First-principles data

| Formula | Symmetry | Case | Functional | Result | experiment |
|---|---|---|---|---|---|
| RuCoNiSi6 | P3m1 | at 5 GPa | DFT (PBE) | D(E) averaged from about 0.2 eV below to about 0.2 eV above E_F 0.353 states/eV per atom | - |
| Sn2Si4CGe5 | Cm | at 6 GPa | MS2 | D(E) averaged from about 0.4 eV below to about 0.4 eV above E_F 0.105 states/eV per atom | - |
| GaInO3 | Cm | - | DFT (PBEsol) | calculated E_g (direct) 1.231 eV | GaInO3 (β-Ga2O3 type, C2/m): band gap = 3.3 eV (approximate) |
| CsCoCl3 | P6_3/mmc | - | DFT (PBE) | D(E) averaged from about 0.2 eV below to about 0.2 eV above E_F 0.755 states/eV per atom; spin polarization ratio near the Fermi energy -99.91 % | - |